First-principles data

## O-terminated TiN(111) with 1 ML O on the sites of the next N layer and H on 1/3 of the O atoms, reaction OH* + Hacac → acac* + H2O (Hacac = acetylacetone (enol)), surface cell area 0.93 nm²
rev-vdW-DF2//r2SCAN+rVV10 results
remark: r2SCAN+rVV10 missed its lab check on barriers; a higher saddle may lie on the way
surface reaction barrier starting from the adsorbed state: 3.01 eV
transition-state energy referenced to the reactants at infinite separation: 2.06 eV

## hydroxylated wurtzite ZnO(0001) (5.6 bridging OH/nm²), surface Zn atom (bonded to 4 O; 1.4 Å below the surface's top heavy atom; one of 6 alike)
r2SCAN ΔSCF on r2SCAN+rVV10 geometries results
remark: the slab has an unscreened polarization field
Zn 2p3/2 final-state shift vs. the substrate line: 0.14 eV